Simulation summary

PBEsol+SOC run on rhombohedral Hf2FeLiO6 (space group R3), on the lattice of LiFeTi2O6 finished: largest spin moment on one atom = 0.936 μB, largest orbital moment on one atom, in size = 0.133 μB
r2SCAN+D3(BJ)-ATM run on tetragonal KRb3Po2 (space group P-4m2) finished: mean electronic relative permittivity = 3.528, long-wavelength refractive index (mean over directions) = 1.878